Simulation summary

Ca2YGa6 (10-10) surface in P6/mmm, no. 191, thickness t = 12.7 Å by HSE12s → calculated band gap 0.00 eV
KAlS2 in C2/c by r2SCAN → volume 26.7 Å3/atom